- clean NiSi(010) (Pnma setting, b the shortest axis), surface Ni atom (bonded to 4 Si, and to 2 C of the adsorbate; 0.3 Å above the adsorbate-free surface's top heavy atom) beside intact adsorbed pyrrole, areal coverage of 0.89 per square nanometer: r²SCAN+rVV10 (remark: the thin slab distorts; the surface is metastable, as it has a lower form) min. Ni-Si bond distance 2.27 Å, longest Ni–Si bond 2.39 Å, shortest surface–adsorbate Ni–C distance 2.05 Å, longest Ni–C bond length to the adsorbate 2.17 Å